Formula	Space group	System	Method	Remark	γ<sub>surf</sub> [J m-2]
Ba<sub>7</sub>TiO<sub>2</sub>(O<sub>2</sub>)<sub>7</sub>	Cm	(11-1)-oriented surface	GGA-PBEsol	-	0.44
In<sub>16</sub>SnGe<sub>7</sub>Te<sub>32</sub>	I-4	(101)-oriented surface	r²SCAN	-	0.19
Nb5Ge3B	P63/mcm	(11-20) surface	r²SCAN	-	2.11
Hf<sub>3</sub>Co	Cmcm	(001)-oriented surface, no spin	GGA-PBEsol	-	2.06
YFe<sub>2</sub>GaC	Cmcm	(111)-oriented surface	r²SCAN	-	1.91
AgZn<sub>2</sub>InPo<sub>4</sub>	I-42m	(102)-oriented surface	r²SCAN	-	0.24
LiLa<sub>12</sub>Ag<sub>3</sub>Ge<sub>4</sub>S<sub>28</sub>	P3	(01-11)-oriented surface	r²SCAN	-	0.70
Ba8Sr8ThTi15O48	Imm2	(110) surface	r²SCAN	-	0.99
Pd<sub>6</sub>P	P2<sub>1</sub>/c	(110)-oriented surface	r²SCAN	-	1.51
ordered Ta<sub>0.4</sub>Nb<sub>0.6</sub>	I4/mmm	(103)-oriented surface	r²SCAN	-	2.49
NbBrCl<sub>4</sub>	P-1	(10-1)-oriented surface	r2SCAN+rVV10	-	0.12
Sr3Rh4Sn4	I-43m	(411) surface	r²SCAN	-	1.06
Sr<sub>2</sub>ZnTeO<sub>6</sub>	C2/m	(110)-oriented surface	r²SCAN	-	1.04
Mg<sub>16</sub>Cd<sub>7</sub>SnTe<sub>8</sub>Se<sub>16</sub>	Pm	(12-1)-oriented surface	r²SCAN	-	0.36
orthorhombic Ni<sub>4</sub>B<sub>3</sub>	-	(100)-oriented surface, no spin	r²SCAN	-	2.53
Ta<sub>4</sub>Nb<sub>4</sub>Ru	I4/mmm	(310)-oriented surface	r²SCAN	-	2.80
Ca<sub>2</sub>TaN<sub>3</sub>	C2/c	(001)-oriented surface	r²SCAN	-	1.16
In<sub>2</sub>AsSe	P4/mmm	(110)-oriented surface	r²SCAN	-	0.34
Y3Ga5O12	Ia-3d	(110) surface	r²SCAN	-	2.07
Ti<sub>3</sub>NbAl<sub>2</sub>	P-3m1	(10-11)-oriented surface	r²SCAN	-	2.28
Na<sub>2</sub>HgO<sub>2</sub>	I4/mmm	(001)-oriented surface	r²SCAN	-	0.40
BaUO3	Pnma	(010) surface	r2SCAN+rVV10	may be polar	0.90
BaPd<sub>5</sub>Sn<sub>3</sub>	Cmcm	(021)-oriented surface	r²SCAN	-	0.99
Pb<sub>2</sub>GeTe<sub>2</sub>Se<sub>2</sub>	P2<sub>1</sub>/m	(011)-oriented surface	r2SCAN+rVV10	-	0.24
C<sub>4</sub>P<sub>2</sub>F<sub>12</sub>	P-1	(12-2)-oriented surface	r2SCAN+rVV10	-	0.11
ordered Hf<sub>0.5</sub>Ti<sub>1.5</sub>N	Amm2	(102)-oriented surface	GGA-PBEsol	-	2.52
Zn<sub>16</sub>Si<sub>16</sub>Sb<sub>31</sub>P	C2	(310)-oriented surface	r²SCAN	may be polar	0.70
NaBaYF<sub>6</sub>	P3	(01-11)-oriented surface	r²SCAN	-	0.46
Cu2ZnSnS4	I-4	(101) surface	r2SCAN+rVV10	-	0.67
lakargiite (CaZrO<sub>3</sub>)	-	(121)-oriented surface	r²SCAN	-	1.37
AuCu3-type YTl<sub>3</sub>	Pm-3m	(100)-oriented surface	r²SCAN	-	0.68
Cs24Pr7AlO24	Cm	(31-2) surface	r²SCAN	-	0.22